* FeIr2 (space group C2/m): HSE06 hybrid DFT (remark: not the ground state) calculated energy band gap 0.00 eV
* gold indium antimonide Au6In3Sb2 (space group P21/c, #14), (001) face, 9.8 Å film: OFR2 (remark: doubtful: it includes the strain energy of another functional's geometry) surface energy σ 0.42 J/m2
* In3Al2P3As2 (space group Imm2, #44): HSE06 hybrid DFT calculated min. direct gap 1.649 eV
* 9R-barium germanate (space group R-3m, #166): DFT (PBEsol) conduction-band effective mass 0.33 m_0